DFT results

According to GGA-PBEsol, a (110) film of MnPt2Al (about 12 Å thick, with In for the outermost Al) has a DOS near EF (about ±0.2 eV) of 0.417 states/eV per atom, a spin polarization near the Fermi level of -10.63 % and a max. atomic spin moment ms of 4.130 μB.